First-principles data

compound  space group  system  theory  result
CsBeF3(100) surface  No. 19  9.6 Å film  sX-LDA  computed energy band gap 8.22 eV
ZrNiBi  No. 63  -  OFR2  density of states N(E) averaged over approximately EF ± 0.2 eV 0.589 states/eV per atom
MgCdGe2P4  I-4  S substituting for P, 1 in 16  r2SCAN meta-GGA  lattice parameter a 5.748 angstrom; unit-cell parameter c 10.83 angstrom; average distance from the dopant site to its 4 nearest neighbors 2.519 angstrom; volumetric strain based on volume per atom 0.510 %
Ti3SiC(001) surface  No. 62  5.9 Å film  r2SCAN+D3(BJ)-ATM  density of states N(E) averaged over approximately EF ± 0.2 eV 0.946 states/eV per atom
Cs2Zn2STe2  No. 12  -  PET-OMat-S (machine-learned potential)  formation energy per atom -0.85 eV/atom
Pt8Pd(110) surface  No. 139  17.6 Å film  HSEsol  computed energy band gap 0.00 eV
ScHf5C6  -  (010) film, about 10 Å thick ({110} on the underlying cubic axes)  SCAN+rVV10  computed energy band gap 0.00 eV
Hf3SnS4Se4  No. 156  Sb_S (site 2 of 4), 1 in 12  rev-vdW-DF2  ΔE_sub 3.13 eV